DFT results

Q: What does HSE06 give for a (010) slab of BaPdO3 (C2/m) (film thickness 8.4 Å)?
A: The mean nearest-neighbour (NN) spacing is 2.112 Å, the film thickness (nucleus to nucleus) is 8.080 Å and the closest atom–atom distance is 1.955 Å.

Task: estimate the PBEsol result for a neutral Nb vacancy in TaNb2W5 (I4/mmm) (32-atom cell, from the pure elements).
Answer: formation energy E_f 5.13 eV

Q: What does PBEsol+SOC give for AcFePb2O6 (R3)?
A: The maximum site-projected spin moment is 3.936 μ_B and the largest orbital moment magnitude on any atom is 0.018 μ_B.

Q: What does r²SCAN give for a Mg_Sc center in Sc2IrCo (P4/mmm) (1 of 16 replaced)?
A: The unit cell dimension a is 4.509 Å, the c-axis length is 3.159 Å, the avg. dopant–NN distance (8 neighbors) is 2.767 Å and the ΔV_atom/V_atom is -0.708 %.

Q: What does r2SCAN+SOC give for a (001) slab of scheelite-type LiLuF4 (film thickness 10.5 Å)?
A: The surface formation energy is 0.82 J/m².

Task: estimate the LDA result for a Li_Al center in Ti2AlN MAX phase (1 of 8 replaced) (remark: doubtful: it includes the strain energy of another functional's geometry).
Answer: ΔE_sub 1.67 eV

Task: estimate the HSE06 result for a Ni_Li center in Li2CuAsS4 (I-42m) (1 of 8 replaced) (remark: doubtful: it includes the strain energy of another functional's geometry).
Answer: ΔE_sub 1.66 eV

Task: estimate the r²SCAN result for ZnNbF6 (P312).
Answer: volume 12.8 Å³/atom